We ran B1WC on monoclinic Gd<sub>3</sub>RbTl<sub>2</sub>S<sub>6</sub> in C2/m and found that its magnetic moment per atom is 1.75 μB per atom.
We ran DFT-HSE06 on monoclinic Sr<sub>3</sub>CoO<sub>6</sub> in C2/m (keeping the Ba<sub>3</sub>CoO<sub>6</sub> lattice) and found that its magnetic moment per atom is 0.30 μB per atom.